With r2SCAN with half a core hole, we obtain for an O atom (neighbours Ga at 1.84 Å (which has 4 O), In at 2.08 Å (5 O), In at 2.14 Å (5 O); 3.66 Å from the defect) at an O vacancy (charge +2; the missing O was bonded to 1 In and 2 Ga; nearest metals Ga at 1.7 Å, Ga at 1.8 Å, In at 2.1 Å, Ga at 2.9 Å and Ga at 3.2 Å) in amorphous In-Ga oxide (In:Ga = 1:1) (1 eV broadening, energy scale calibrated to ZnO's measured peak) (remark: not checked against measurements; a learned potential made the glass; includes a lasting rearrangement of the glass) a σ_peak (O K-edge absorption, 1st of 3 peaks) of 1.00 Mb, an absolute height of the 2nd of 3 peaks in the oxygen K-edge absorption spectrum of 1.03 Mb and a photoabsorption cross-section σ at the 3rd of 3 O K-edge peaks of 0.71 Mb.